Computed values

With PBEsol on rescaled r2SCAN geometries, we obtain for the Co-P pair (Co on Cu's site and P on Cu's site) in Cu [Fm-3m] (108-site supercell) (remark: the same calculation in r2SCAN missed its lab check on indium's pairs in Cu and Ag) a binding energy (most stable structure identified, positive for attraction and negative for repulsion) of 0.233 eV.

With PBEsol on rescaled r2SCAN geometries, we obtain for the H-H pair (interstitial H) in Mo [Im-3m] (108-site supercell, 1.87 Å apart, sharing 2 host neighbours, each H beside 4 Mo) (remark: not checked against measurements) an E_bind (> 0 attractive, < 0 repulsive) of -0.104 eV.

Calculations on Cs single atom + V_Te(top) in free-standing 1H-MoTe2 monolayer with rev-vdW-DF2 on r2SCAN+rVV10 geometries (remark: the same calculation in r2SCAN+rVV10 missed its lab check) yield an E_bind at the most favourable binding site, free-atom reference, positive when bound of 2.42 eV, a relative energy of the permeation transition state (reference: isolated atom) of 2.37 eV, a most favorable site energy, adatom on the perfect sheet as reference of -1.02 eV and an energy at the top of the pass-through path measured from the adatom state on the pristine monolayer of 3.76 eV.

Calculations on the Cu-Cu pair (Cu on Ru's site) in Ru [P63/mmc] (96-site supercell, 4.31 Å apart, on lattice sites 4.27 Å apart, sharing 3 host neighbours) with DFT (r2SCAN) (remark: this method missed its lab check on indium's pairs in Cu and Ag) yield an E_bind (> 0 attractive, < 0 repulsive) of 0.021 eV.

Calculations on one Re atom on free-standing monolayer 1H-MoSe2 with two neighbouring empty Se columns with HSE06+rVV10 on r2SCAN+rVV10 geometries (remark: the same calculation in r2SCAN+rVV10 missed its lab check) yield an E_bind at the most favourable binding site, free-atom reference, positive when bound of 5.88 eV and a most favorable site energy, adatom on the perfect sheet as reference of -4.87 eV.

Calculations on isolated Sc atom on substrate-free 1H-WSe2 single layer with a same-side Se vacancy pair on nearest-neighbour sites of the upper face with RPBE on r2SCAN+rVV10 geometries (remark: the same calculation in r2SCAN+rVV10 missed its lab check) yield an E_bind at the most favourable binding site, free-atom reference, positive when bound of 4.07 eV, a relative energy of the permeation transition state (reference: isolated atom) of -0.50 eV, a most favorable site energy, adatom on the perfect sheet as reference of -3.16 eV and an energy at the top of the pass-through path measured from the adatom state on the pristine monolayer of 0.40 eV.

Calculations on the complex of substitutional Mn_Al with off-centre F_Al in Al [Fm-3m, #225] (separated by 4.40 Å, their lattice sites by 4.88 Å, 1 host atom adjacent to both, 3 Al around F, 108-site supercell) with PBEsol on rescaled r2SCAN geometries (remark: the same calculation in r2SCAN missed its lab check on indium's pairs in Cu and Ag; may include binding to the vacancy beside F; may not be converged with the k-mesh) yield an E_bind (> 0 attractive, < 0 repulsive) of 0.030 eV.

With PBEsol on rescaled r2SCAN geometries, we obtain for the H_i-N_i defect pair in Nb [Im-3m, #229] (108-site supercell, pair separation 4.08 Å, 1 common host neighbor, H coordinated by 4 Nb and N by 6 Nb) (remark: not checked against measurements; the interaction reaches far, so further shells and periodic images may matter) an E_bind (> 0 attractive, < 0 repulsive) of 0.083 eV.

Calculations on one Br atom on free-standing monolayer h-BN with a single B vacancy whose 3 rim atoms are replaced by O with HSE06-D3(BJ) on r2SCAN+rVV10 geometries (remark: barely checked against measurements) yield an E_ads at the preferred site (vs. isolated atom, > 0 if bound) of 0.42 eV, a formation energy at the deepest site with ½ Br2 as reference of 0.73 eV and a lowest-energy-site energy relative to adsorption on the pristine layer of 0.00 eV.

Calculations on the F-O pair (F off-centre on a vacant Rh site and interstitial O) in Rh [Fm-3m] (108-site supercell) with DFT (r2SCAN) (remark: not checked against measurements; may include binding to the vacancy beside F; the interaction reaches far, so further shells and periodic images may matter) yield a binding energy (most stable structure identified, positive for attraction and negative for repulsion) of 1.224 eV.

With HSE06+rVV10 on r2SCAN+rVV10 geometries, we obtain for single Cd atom on suspended single-layer 1T-ZrS2 with one V_S in the top face (remark: the same calculation in r2SCAN+rVV10 missed its lab check) an E_bind at the most favourable binding site, free-atom reference, positive when bound of 1.17 eV, a relative energy of the permeation transition state (reference: isolated atom) of 1.96 eV, a most favorable site energy, adatom on the perfect sheet as reference of -0.95 eV and an energy at the top of the pass-through path measured from the adatom state on the pristine monolayer of 2.18 eV.

Calculations on the substitutional-interstitial Si-O pair (Si on the Al site) in RuAl [Pm-3m, #221] (CsCl structure type, 108 lattice sites, pair separation 4.46 Å, no common host nearest neighbours, O with 2 Al and 2 Ru nearest neighbours) with DFT (r2SCAN) (remark: not checked against measurements) yield an E_bind (> 0 attractive, < 0 repulsive) of 0.001 eV.